Computed values

HfTi2Ni9 in R-3m | DFT (PBE) | theoretical band gap 0.00 eV
SrNi5GeP2 in Cmcm, No. 63 | r2SCAN meta-GGA | crystallographic density D_x 6.83 g/cm³ | formation energy with respect to competing phases -20 meV per atom | atomisation energy per atom 4.64 eV/atom | density of states at the Fermi energy 0.51 per eV per atom
MnMoTeO6 in P21212, No. 18 | r2SCAN+rVV10 | theoretical lowest direct bandgap 1.77 eV
ClF2 (chlorine difluoride) in P-1, No. 2 | r2SCAN+rVV10 | formation energy per atom -0.61 eV/atom
MgTe in P63/mmc | HSE06 hybrid DFT | theoretical band gap 1.53 eV [experiment: MgTe (zincblende, F-43m): band gap 3.4 eV (direct, low temperature)]
RhBe3 in P63/mmc, No. 194 | r2SCAN meta-GGA | bulk modulus K 169 GPa
Rb3NiO2(O2)2 in C2/c | r2SCAN+U | magnetic moment per atom 0.30 μ_B/atom
CsAc5Bi4S2 in P-3m1, No. 164 | HSE06 hybrid DFT | theoretical band gap 0.30 eV